Simulation summary

At the DFT-PBEsol level, Rh3Ag2Sb (P-3m1, #164) (remark: without LO-TO splitting) shows a highest Γ-point phonon frequency of 216 cm⁻¹.